Compound; Case; Theory; Remark; Result
pristine Ta(110); "surface Ta atom (bonded to H and 10 Ta; level with the adsorbate-free surface's top heavy atom; one of 2 alike) beside the adsorbed product of the step Et* → CH2=CH2* + H* (earlier: Et is adsorbed alone), coverage 0.81 per nm²"; r²SCAN on r²SCAN+rVV10 geometries; the product may have lower forms; "Bader charge of Ta (ground state) 0.10 e; Bader charge of Ta (with the core hole, counting its charge) -0.61 e; range of the initial-state Ta 4f7/2 shifts over the like atoms (highest less lowest) 0.16 eV"
clean, distorted cubic TaN(100) surface; "surface Ta atom (bonded to 5 N, and to Cl and Zr of the adsorbate; 0.5 Å below the adsorbate-free surface's top heavy atom; one of 2 alike) beside intact adsorbed ZrCl4, coverage 0.65 per nm²"; r²SCAN on r²SCAN+rVV10 geometries; "the thin slab distorts; the surface is metastable, as it has a lower form"; "Bader charge of Ta (ground state) 1.76 e; Bader charge of Ta (with the core hole, counting its charge) 1.28 e"